According to DFT-r2SCAN, ErB2C2(112) surface [P4/mbm] has a surface energy of 1.9 J/m².